DFT-PBEsol gives YPt2AlP (P4/nmm) a ΔEf of -1.04 eV atom⁻¹.
GW (G0W0 from PBE) gives ordered Ga0.5Al0.5N (P3m1) (at 7.5 GPa) a calculated E_gap of 4.46 eV.
rev-vdW-DF2 gives GaAlNAs (P3m1) (+1.5% strain applied along the [1-100] axis) an electronic DOS in a window of about ±0.2 eV centered on the Fermi energy of 0.140 states/eV per atom and a uniaxial stress (tension positive) of 1.256 GPa.
DFT (LDA) gives Cd2ZnS2Se (Cm) a lattice constant a of 13.38 angstrom, a cell parameter along the b axis of 3.996 angstrom, a lattice parameter c of 5.723 angstrom, a density ρ of 5.192 g/cm3, an average nearest-neighbor distance ⟨dNN⟩ of 2.389 angstrom and a conventional-cell β of 115.0 degrees.